Calculated properties

At the PBE level, Ge3CSi4O16 in C2 shows an average distance between Ge and its 4 nearest neighbours of 1.754 Å and an average distance between C and its 4 nearest neighbours of 1.394 Å.
At the r2SCAN level, ordered Sn0.25Ge0.25Si0.5O2 in C2 shows an average distance between Ge and its 4 nearest neighbours of 1.738 Å and an average distance between Sn and its 4 nearest neighbours of 1.941 Å.